Ru3Si4 [I4122] was studied in r2SCAN, where its crystal density equals 6.77 g/cm3, its formation energy with respect to competing phases equals 227 meV atom⁻¹, its atomization energy per atom equals 5.77 eV/atom and its total density of states (TDOS) at EF equals 0.55 per eV per atom.
Ba15Ti16N32 [P4mm, #99] was studied in r2SCAN, where its crystal density equals 5.34 g/cm3, its formation energy with respect to competing phases equals 47 meV atom⁻¹, its atomization energy per atom equals 5.57 eV/atom and its total density of states (TDOS) at EF equals 0.22 per eV per atom.
Ti3S4 [P63/m, #176] was studied in r2SCAN, where its crystal density equals 3.41 g/cm3, its formation energy with respect to competing phases equals -19 meV atom⁻¹, its atomization energy per atom equals 5.34 eV/atom and its total density of states (TDOS) at EF equals 0.27 per eV per atom. In experiments on Ti3S4 (R-3m), the density is 3.82 g/cm³ (X-ray density, X-ray powder diffraction).
Within r2SCAN, Cu2BeGeSe4 [I-4, #82] is found to have a crystal density of 5.38 g/cm3, a formation energy with respect to competing phases of 8 meV atom⁻¹ and an atomization energy per atom of 3.66 eV/atom.
Within r2SCAN+rVV10, CsTaW3S8 [P-6m2, #187] is found to have a crystal density of 5.81 g/cm3 and an atomization energy per atom of 5.63 eV/atom.
Within r2SCAN, La12Ir5OsO36 [P-1] is found to have a crystal density of 7.12 g/cm3, a formation energy with respect to competing phases of 8 meV atom⁻¹ and an atomization energy per atom of 6.08 eV/atom.
B2 RhZn was studied in r2SCAN, where its crystal density equals 10.50 g/cm3, its formation energy with respect to competing phases equals -41 meV atom⁻¹, its atomization energy per atom equals 3.89 eV/atom and its total density of states (TDOS) at EF equals 0.47 per eV per atom.
V4ZnSb2 [I4/mcm, #140] was studied in r2SCAN+rVV10, where its crystal density equals 6.94 g/cm3, its formation energy with respect to competing phases equals 62 meV atom⁻¹, its atomization energy per atom equals 4.05 eV/atom and its total density of states (TDOS) at EF equals 0.07 per eV per atom.
CdF2 [P42/mnm] was studied in r2SCAN+rVV10, where its crystal density equals 5.53 g/cm3, its formation energy with respect to competing phases equals 68 meV atom⁻¹ and its atomization energy per atom equals 3.50 eV/atom. As measured, CdF2 (Fm-3m) has a density of 6.33 g/cm³ (298 K) and a cohesive energy of 3.32 eV per atom (heats of formation).
Within r2SCAN, UZrN2 [R-3m] is found to have a crystal density of 11.11 g/cm3, a formation energy with respect to competing phases of -27 meV atom⁻¹, an atomization energy per atom of 6.97 eV/atom and a total density of states (TDOS) at EF of 0.37 per eV per atom.
Within r2SCAN+rVV10, K3NaMg6Sn2O12 [C2/m, #12] is found to have a crystal density of 4.32 g/cm3, a formation energy with respect to competing phases of 49 meV atom⁻¹ and an atomization energy per atom of 4.75 eV/atom.
Within r2SCAN, V2Bi [I4/mmm] is found to have a crystal density of 8.33 g/cm3, an atomization energy per atom of 3.85 eV/atom and a total density of states (TDOS) at EF of 0.481 per eV per atom.